Simulation summary

At the PBEsol level, the (110) surface of Pt3Ni5 (P4/mmm) (7.5 Å film) shows an average nearest-neighbor distance of 2.457 Å, a slab thickness d between the centres of the outermost atoms of 5.644 Å and a minimum nearest-neighbour distance of 2.355 Å. At the optB88-vdW level, lutetium aluminum gallium carbide (Lu₂AlGaC₂) (Pm, monoclinic) shows a computed band gap Eg of 0.0 eV. According to HISS, the (100) facet of ytterbium manganese germanide (YbMn₂Ge₂) (I4/mmm, tetragonal) (7.8 Å thick layer) has an average DOS within approximately ±0.2 eV of the Fermi level of 0.354 states/eV per atom, an electron spin polarization in an energy window around EF of 20.95 % and a largest local magnetic moment (spin contribution) of 3.931 μB. According to r²SCAN, the (101) facet of Ti-Ru-Pt compound Ti₃Ru₂Pt (P4/mmm, tetragonal) (8.8 Å thick layer) has a vacuum work function of 3.7 eV. At the HSE06 level, the (110) facet of Ti-Cr-Zn compound Ti₂CrZn (P4/mmm, tetragonal) (4.3 Å thick layer) shows a computed band gap Eg of 0.0 eV. At the r²SCAN level, Sb substituting for Ge in α-cristobalite GeO2 (P41212) (1 in 8) shows a total spin moment per cell of 1 μB and a largest local magnetic moment (spin contribution) of 0.224 μB. According to PBEsol, the (112̄0) facet of Co-Ni compound CoNi (P6̄m2, hexagonal) (7.4 Å thick layer) has a γ_surf of 2.9 J m⁻². At the r²SCAN level, Cd incorporated on the Au sublattice in lanthanum nickel gold antimonide (La₂Ni₄AuSb₃) (P4̄m2, tetragonal) (substituted fraction x = 1/4) shows an average DOS within approximately ±0.4 eV of the Fermi level of 0.542 states/eV per atom. According to HSE06+D3(BJ), H incorporated on the O sublattice (site 1 of 3) in SO₃ (P2₁/c, monoclinic) (substituted fraction x = 1/24) has a computed largest energy gap near the Fermi level of 3.418 eV, a computed occupied-unoccupied gap of 2.758 eV, a total spin moment per cell of 1 μB and a largest local magnetic moment (spin contribution) of 0.216 μB. At the MACE-MPA-0 (machine-learned potential) level, cobalt ruthenium nickel silicide (CoRu₃Ni₄Si₄) (Pm, monoclinic) shows a ΔHf of -0.5 eV atom⁻¹. According to PBEsol, the (001) facet of strontium iridium nitride (Sr₂IrN₂) (I4/mmm, tetragonal) (12.4 Å thick layer) has a vacuum work function of 1.8 eV. According to SOGGA, the (100) facet of Ca-Rh-Ag compound Ca₈RhAg₂ (C2/m, monoclinic) (8.7 Å thick layer) (remark: doubtful: it includes the strain energy of another functional's geometry) has a γ_surf of 0.7 J m⁻². At the r2SCAN+rVV10 level, Al substituting for Mg (site 3 of 3) in Mg3Cd3S5Se (Pm) (1 in 6) shows an energy of substitution of 2.4 eV. At the HSE03 level, the (101̄0) facet of Sc-Co compound ScCo₂ (P6₃/mmc, hexagonal) (4.1 Å thick layer) shows a computed band gap Eg of 0.0 eV. Experiment gives bulk ScCo2 (MgCu2 type, Fd-3m) a band gap of 0 eV (a metal, no gap). At the PBEsol level, the (110) facet of potassium silver telluride (KAg₃Te₂) (C2/m, monoclinic) (13.0 Å thick layer) shows an electron affinity χ of 3.5 eV. At the r²SCAN level, magnesium beryllium sulfide (MgBe₂S₃) (Cc, monoclinic) shows a mean atomic volume of 17 Å³/atom. According to MACE-MPA-0 (machine-learned potential), the (001) facet of Ni-Al compound Ni₃Al (Pmmn, orthorhombic) (8.6 Å thick layer) has a γ_surf of 2.1 J m⁻². According to LDA, a neutral As vacancy defect (site 6 of 6) in indium gallium aluminum arsenide (InGa₃Al₂As₆) (P1, triclinic) (24-atom cell, chemical potentials of the pure elements) (remark: doubtful: it includes the strain energy of another functional's geometry) has a ΔEf of 3.5 eV. At the PBEsol+DMFT level, tungsten ruthenium palladium silicide (WRuPdSi₃) (Pmm2, orthorhombic) shows a highest long-lived on-site d-electron moment in the paramagnetic (PM) phase of 0.024 μB, a largest instantaneous d-shell magnetic moment of 1.441 μB and a quasiparticle mass renormalization of 1.018. According to PBEsol, the Sc-Ta-Fe compound ScTa₄Fe₅ (P4/mmm, tetragonal) has an average DOS within approximately ±0.2 eV of the Fermi level of 0.729 states/eV per atom, an electron spin polarization in an energy window around EF of 67.26 % and a largest local magnetic moment (spin contribution) of 1.130 μB. According to r²SCAN, a neutral Pt vacancy defect in Mg-Pt-Pd compound Mg₂PtPd (Cmmm, orthorhombic) (32-atom supercell) has a mean outward displacement of first-shell atoms from the defect site of -0.009 Å and a maximum displacement of a host atom from its unrelaxed position of 0.046 Å. At the rVV10 level, the Ag-Cu-Al-Sn compound Ag₆Cu₃Al₅Sn (Fmm2, orthorhombic) shows a mean Al–neighbor distance (8 nearest neighbors) of 2.890 Å. According to PBEsol, the (100) surface of Mn4Co3Ni (I4/mmm) (6.0 Å film) has an average DOS within approximately ±0.2 eV of the Fermi level of 1.211 states/eV per atom and a largest local magnetic moment (spin contribution) of 3.359 μB. At the LDA level, the (100) facet of strontium chromium nickel phosphide (SrCrNiP₂) (I4̄m2, tetragonal) (11.4 Å thick layer) shows a vacuum work function of 3.8 eV.